Computed values

At the r²SCAN+U level, La3Ga2CrO9 (space group P-3m1) shows a mean atomic volume of 11.7 Å³/atom.
At the r²SCAN level, Mn₄GeSiC₂ (space group P6̄m2, hexagonal) shows a mean atoms-in-molecules (AIM) basin volume for Mn of 9.1 Å^3, a mean atoms-in-molecules (AIM) basin volume for Ge of 16.6 Å^3, a mean atoms-in-molecules (AIM) basin volume for Si of 15.4 Å^3 and a mean atoms-in-molecules (AIM) basin volume for C of 9.3 Å^3.
According to r²SCAN, intermetallic Hf₂ZrZn (space group P4/mmm, tetragonal) has a number of electrons in occupied 5d states per Hf atom of 3.2, a band center ε_5d − EF of occupied Hf states of -1.69 eV, a number of electrons in occupied 4d states per Zr atom of 3.1, a band center ε_4d − EF of occupied Zr states of -1.53 eV, a number of electrons in occupied 3d states per Zn atom of 9.9 and a band center ε_3d − EF of occupied Zn states of -7.39 eV.
According to r²SCAN, CuScSnS₃ (copper scandium tin sulfide) (space group P2₁/m, monoclinic) has a Vzz(Cu) of 2.33 ×10²¹ V/m², a ηQ(Cu) of 0.40, an abs(CQ) for Cu of 12.4 MHz, a highest ν_NQR(Cu) of 6.35 MHz, a Vzz(Sc) of -1.68 ×10²¹ V/m² and a ηQ(Sc) of 0.47.
According to r²SCAN+rVV10 shifted to the HSE06 gap, C₁₀H₉ClCuN₂O₅ (space group C2/m, monoclinic) has a refractive index n at 9° from [100] (λ = 589 nm) of 1.55, a RI at 589 nm (along b) of 1.86 and a n(589 nm) nearly ⊥ ab of 1.99.
According to r²SCAN, Sr3Mg7Ag2 (space group R-3m) has an imaginary part of the interband dielectric function at 3 eV of 4.9 and an imaginary part of the interband dielectric function at 5 eV of 2.0.
According to r²SCAN+rVV10, PdS₂ (palladium disulfide) (space group P2₁/c, monoclinic) has an electron effective mass at 14° from the c axis of 0.39 mₑ, a me* along b of 0.52 mₑ and a me* at 14° from the (100) plane normal of 2.8 mₑ.
At the r²SCAN level, intermetallic Nb₆AlSn (space group Amm2, orthorhombic) shows an optical reflectivity R at 450 nm of 52 %, an optical reflectivity R at 550 nm of 55 %, an optical reflectivity R at 633 nm of 58 % and an optical reflectivity R at 650 nm of 58 %.
According to r²SCAN, LaPd4Sn12 (space group Im-3) has a bulk elastic modulus of 80 GPa.
According to r²SCAN, Ca2Cu4SnGe3 (space group P-4m2) has a plasma frequency ωp of 5.59 eV, an RMS Fermi velocity of 7.85 ×10⁵ m/s, a ρ0λ product of 12.7 ×10⁻¹⁶ Ω m², a minimum unscreened plasma frequency of 5.11 eV, an ωp,max of 5.82 eV and a ρλ along the most favorable axis of 11.6 ×10⁻¹⁶ Ω m².
According to r²SCAN, U₂Os₃Si₅ (uranium osmium silicide) (space group C2/c, monoclinic) has a plasma frequency ωp of 1.00 eV, an RMS Fermi velocity of 1.13 ×10⁵ m/s, a ρ0λ product of 61.6 ×10⁻¹⁶ Ω m², a minimum unscreened plasma frequency of 0.79 eV, an ωp,max of 1.21 eV and a ρλ along the most favorable axis of 43.1 ×10⁻¹⁶ Ω m².
According to r²SCAN, intermetallic CaY₃Zn₂ (space group P4/mmm, tetragonal) has a mean atoms-in-molecules (AIM) basin volume for Ca of 20.1 Å^3, a mean atoms-in-molecules (AIM) basin volume for Y of 27.8 Å^3 and a mean atoms-in-molecules (AIM) basin volume for Zn of 30.7 Å^3.
According to r²SCAN, LiBaNb₂O₆F (space group I4̄m2, tetragonal) has a number of electrons in occupied 2p states per F atom of 5.8 and a mean energy of the filled fluorine 2p states measured from the valence band edge of -4.04 eV.
At the r²SCAN+rVV10 level, TlBa3I2 (space group Immm) shows a bare intraband plasma frequency ħω_p of 1.97 eV, a lowest principal unscreened plasma frequency of 1.16 eV, a lowest plasmon energy ħω_pl of 10.01 eV, an opaque-surface solar absorptance α_sol of 67 %, a VLT (10 nm film) of 59 % and a width of the hyperbolic region of 0.00 eV.
At the r²SCAN+rVV10 level, LaY₄As₅ (lanthanum yttrium arsenide) (space group C2/m, monoclinic) (remark: metallic, and in good metals electrons carry most of the heat) shows a B/G of 1.48, a speed of sound (longitudinal) of 5.19 km/s, a vt of 3.09 km/s, a mean acoustic wave velocity of 3.42 km/s, a Debye temperature (ΘD) of 347 K and a minimal lattice thermal conductivity (k_min) of 0.73 W m-1 K-1.
According to HSE, Ti₂TaO₆ (titanium tantalum oxide) (space group C2/m, monoclinic) has a magnitude of the largest Ti magnetic moment within atomic spheres of 0.33 μ_B.